Computed values

| Crystal | Case | Method | Remark | Shortest adsorbate–surface Hf–H distance (Hf of the adsorbate, H of the surface) [Å] | net Bader charge of the adsorbed molecule [e] |
|---|---|---|---|---|---|
| amorphous SiO2 with 4.1 Si-CH3 per nm² | (cyclopentadienyl)tris(dimethylamido)hafnium adsorbed, 1.45 nm² cell | r²SCAN+rVV10 | one patch of a glass that a learned potential made; the slab may have a lower form | 3.32 | 0.02 |